DFT-PBEsol run on F diffusion along the Σ19 (116)[1-10] symmetric tilt grain boundary in bcc W (remark: the same calculation in r2SCAN missed its lab check) finished: energy difference between substitutional F and the most stable state of F there = 0.88 eV, energy of the F_W–V_W pair relative to the most stable F state there = 0.84 eV, relative energy of interstitial F, referenced to the most stable F state there = 0.00 eV